Simulation summary

Q: What does DFT (r2SCAN) give for orthorhombic SrAu2Al [Pnma]?
A: The D(EF) is 0.39 per eV per atom.

Task: estimate the DFT (r2SCAN) result for orthorhombic Ba2Ag2Au [Amm2].
Answer: D(EF) 0.52 per eV per atom

Task: estimate the DFT (r2SCAN) result for orthorhombic Ca4Ag3Sn [Pmm2].
Answer: D(EF) 0.50 per eV per atom

Task: estimate the DFT (r2SCAN) result for La4RhPt [P21/m].
Answer: D(EF) 1.00 per eV per atom

Task: estimate the DFT (r2SCAN) result for monoclinic Mg8PtSi2 [C2/m].
Answer: D(EF) 0.21 per eV per atom

Q: What does DFT (r2SCAN) give for orthorhombic BaAlSn2 [Cmcm]?
A: The D(EF) is 0.37 per eV per atom.

Task: estimate the DFT (r2SCAN) result for orthorhombic La3Ru2In2 [Pnma].
Answer: D(EF) 0.52 per eV per atom

Q: What does DFT (r2SCAN) give for rhombohedral PtZn6Ga12 [R-3]?
A: The D(EF) is 0.33 per eV per atom.

Task: estimate the DFT (r2SCAN) result for hexagonal Sc10Bi3Te3 [P-62m].
Answer: D(EF) 0.50 per eV per atom

Task: estimate the DFT (r2SCAN) result for orthorhombic Rh2ZnGa [Pmma].
Answer: D(EF) 0.28 per eV per atom

Task: estimate the DFT (r2SCAN) result for tetragonal CaIn6 [P4/nbm].
Answer: D(EF) 0.37 per eV per atom

Q: What does DFT (r2SCAN) give for tetragonal Ti5CrIr4 [P4/mmm]?
A: The D(EF) is 0.87 per eV per atom.